Computed values

compound	system	theory	remark	result
F in place of one Rh atom 4.0 Å below the Rh(110) surface	-	BEEF-vdW on rescaled rev-vdW-DF2 geometries	the same calculation in rev-vdW-DF2 missed its lab check on pure metals	substitution energy ΔE_sub (F source: HF gas minus 0.5 H2, Rh sink: solid Rh) 3.41 eV; E_segr from a like site at 5.2 Å depth to this site (negative if exothermic) 0.02 eV
Ti in place of one Si atom 4.6 Å below the Si/Ti-terminated C54-TiSi2(131) surface	c > b > a cell setting	r2SCAN+rVV10 on rescaled rev-vdW-DF2 geometries	the same calculation in rev-vdW-DF2 missed its lab check on pure metals	substitution energy of Ti for Si relative to bulk Ti and bulk Si 0.83 eV
Ti substituting for one Si atom at a depth of 1.5 Å in Si-terminated CoSi2(111)	-	RPBE on rescaled rev-vdW-DF2 geometries	the same calculation in rev-vdW-DF2 missed its lab check on pure metals; the thin clean slab is slightly more stable with its upper planes slid	substitution energy of Ti for Si relative to bulk Ti and bulk Si -0.19 eV; E_segr from a like site at 6.1 Å depth to this site (negative if exothermic) -0.02 eV
P in place of one Ru atom 4.2 Å below the Al/Ru-terminated RuAl(110) surface	-	r2SCAN+rVV10 on rescaled rev-vdW-DF2 geometries	the same calculation in rev-vdW-DF2 missed its lab check on pure metals; the slab may have a lower magnetic state	substitution energy of P for Ru (P referenced to gas-phase PH3 minus 3/2 H2, Ru to solid Ru) 0.90 eV